Computed values

HSE predicts that Hf2Ga (I4/mcm) (r2SCAN structure) has a Fermi velocity averaged over the Fermi surface of 4.92 ×10⁵ m/s.
r2SCAN+SOC gives AlB2-type lutetium diboride (r2SCAN structure) a Fermi velocity averaged over the Fermi surface of 7.59 ×10⁵ m/s.
HSE gives Pd5Al3 (Pbam) (r2SCAN structure, axes c < a < b) a Fermi velocity averaged over the Fermi surface of 6.19 ×10⁵ m/s.
r2SCAN+SOC predicts that Laves phase CsBi2 (Fd-3m) (r2SCAN structure) (remark: without dispersion, so weakly bound layers or chains may lie too far apart) has a Fermi velocity averaged over the Fermi surface of 7.74 ×10⁵ m/s.
r²SCAN gives ScRh3C (Pm-3m) (r2SCAN structure) (remark: its Fermi surface is small, so slight doping could change this greatly) a Fermi velocity averaged over the Fermi surface of 3.36 ×10⁵ m/s.
LAK gives La3Al (Pm-3m) (r2SCAN structure) (remark: the lattice has imaginary phonons at 295 K in one or more functionals) a Fermi velocity averaged over the Fermi surface of 4.02 ×10⁵ m/s.
r2SCAN+SOC predicts that Pd13Tl9 (P-3m1) (r2SCAN structure) has a Fermi velocity averaged over the Fermi surface of 4.72 ×10⁵ m/s.
GGA-PBEsol gives BaPtAs (P213) (r2SCAN structure) (remark: without dispersion, so weakly bound layers or chains may lie too far apart) a Fermi velocity averaged over the Fermi surface of 2.99 ×10⁵ m/s.
r²SCAN predicts that Heusler ScPd2In (Fm-3m) (r2SCAN structure) (remark: the lattice has imaginary phonons at 295 K in one or more functionals) has a Fermi velocity averaged over the Fermi surface of 7.09 ×10⁵ m/s.
LAK predicts that B20 RhSi (P213) (r2SCAN structure) has a Fermi velocity averaged over the Fermi surface of 3.35 ×10⁵ m/s.
LAK predicts that SrAu2Sn2 (P4/nmm) (r2SCAN structure) has a Fermi velocity averaged over the Fermi surface of 9.04 ×10⁵ m/s.
LAK gives La2Ni5B4 (C2/m) (r2SCAN structure, axes b < c < a) a Fermi velocity averaged over the Fermi surface of 3.12 ×10⁵ m/s.
LAK gives Heusler YAu2In (Fm-3m) (r2SCAN structure) a Fermi velocity averaged over the Fermi surface of 9.69 ×10⁵ m/s.
r2SCAN+SOC gives L10 TiGa (P4/mmm) (r2SCAN structure) a Fermi velocity averaged over the Fermi surface of 5.13 ×10⁵ m/s.
LAK gives ZrRu3C (Pm-3m) (r2SCAN structure) a Fermi velocity averaged over the Fermi surface of 5.76 ×10⁵ m/s.
r²SCAN gives Mg3Hg (R32) (r2SCAN structure) a Fermi velocity averaged over the Fermi surface of 7.38 ×10⁵ m/s.
HSE gives Zr2Sb (I4/mmm) (r2SCAN structure) a Fermi velocity averaged over the Fermi surface of 5.58 ×10⁵ m/s.
LAK gives MnP-type rhodium germanide (r2SCAN structure, axes b < a < c) a Fermi velocity averaged over the Fermi surface of 4.90 ×10⁵ m/s.
GGA-PBEsol gives anti-CdI2-type Ti2O (P-3m1) (r2SCAN structure) a Fermi velocity averaged over the Fermi surface of 4.42 ×10⁵ m/s.
r²SCAN predicts that LuAu3 (Pmmn) (r2SCAN structure, axes a < c < b) has a Fermi velocity averaged over the Fermi surface of 8.56 ×10⁵ m/s.
LAK gives OsSi2 (C2/m) (r2SCAN structure, axes b < c < a) (remark: its Fermi surface is small, so slight doping could change this greatly; it has a gap, or nearly one, in some functional, so may be no metal) a Fermi velocity averaged over the Fermi surface of 2.31 ×10⁵ m/s.
LAK predicts that Pb2P3O10 (Cm) (r2SCAN structure, axes c < a < b) has a Fermi velocity averaged over the Fermi surface of 1.88 ×10⁵ m/s.
r²SCAN predicts that HfRuSi (P-62m) (r2SCAN structure) has a Fermi velocity averaged over the Fermi surface of 5.40 ×10⁵ m/s.
HSE gives B2 ScAl (Pm-3m) (r2SCAN structure) a Fermi velocity averaged over the Fermi surface of 6.46 ×10⁵ m/s.
LAK predicts that Sr5Al9 (R-3m) (r2SCAN structure) has a Fermi velocity averaged over the Fermi surface of 5.27 ×10⁵ m/s.
LAK predicts that Hf2In5 (P4/mbm) (r2SCAN structure) has a Fermi velocity averaged over the Fermi surface of 5.32 ×10⁵ m/s.
GGA-PBEsol gives Au4Al (P213) (r2SCAN structure) a Fermi velocity averaged over the Fermi surface of 5.76 ×10⁵ m/s.
LAK gives RbBi2 (Fd-3m) (r2SCAN structure) (remark: without dispersion, so weakly bound layers or chains may lie too far apart) a Fermi velocity averaged over the Fermi surface of 12.4 ×10⁵ m/s.
LAK predicts that BaPdAs2 (Cmcm) (r2SCAN structure, axes c < a < b) has a Fermi velocity averaged over the Fermi surface of 7.03 ×10⁵ m/s.
r2SCAN+SOC gives SrNi2P2 (I4/mmm) (r2SCAN structure) a Fermi velocity averaged over the Fermi surface of 5.26 ×10⁵ m/s.
GGA-PBEsol predicts that YNiAl2 (Cmcm) (r2SCAN structure, axes a < c < b) has a Fermi velocity averaged over the Fermi surface of 5.11 ×10⁵ m/s.
HSE predicts that TaNiTe2 (Pmna) (r2SCAN structure, axes c < b < a) (remark: without dispersion, so weakly bound layers or chains may lie too far apart) has a Fermi velocity averaged over the Fermi surface of 4.20 ×10⁵ m/s.